First-principles data

DFT-PBEsol predicts that Y substituting for Sc (6-fold site) in Sc7Cl12 (space group R-3) (1 in 14) has a density of states within about 0.4 eV of the Fermi energy of 0.698 states/eV per atom. DFT-PBEsol gives the (010) BiAg5Te6 surface (space group C2/m, #12) (12.4 Å film) a work function of 4.78 eV.